Si [Fd-3m], Si vacancy at the perfect screw dislocation, Burgers vector 1/2⟨110⟩, line along ⟨110⟩, core structure: glide set, reconstructed with a double period, one defect per 15.4 Å of line by DFT (r2SCAN) (remark: this method missed its lab check; the clean core has a lower form) => binding energy to the dislocation (positive if they attract, charge 0) 2.45 eV